Crystal  System  Method  Remark  Change in the ferromagnetic slab's spin magnetic moment on monolayer formation [μB per molecule]
bare Ni(111)  ordered monolayer of the alcohol C10H5F17O (R-OH → RO* + ½ H2, R = 1H,1H,2H,2H-perfluorodecyl), 2.4 molecules per nm², 1 per cell  BEEF-vdW on rev-vdW-DF2 geometries  not checked against measurements; uncertain by about 0.2 μB  0.1